DFT results

Compound	Symmetry	Theory	Remark	Result
MgHgSiGeP4	I-4, No. 82	DFT-LDA	doubtful: it includes the strain energy of another functional's geometry	E_f -0.22 eV per atom
Ru2Cu3	I4/mmm, No. 139	HSE06 hybrid DFT	without LO-TO splitting	highest-frequency Γ mode without LO–TO splitting 241 1/cm